compound; space group; theory; result
InGaAlSb3; P3m1; PET-MAD-S 1.6 (machine-learned potential); frequency of the lowest Γ-point optical mode (negative values denote imaginary frequencies) 35.54 cm⁻¹
MgBaSe2; R-3m; MACE-MPA-0 (machine-learned potential); enthalpy of formation -1.6 eV atom⁻¹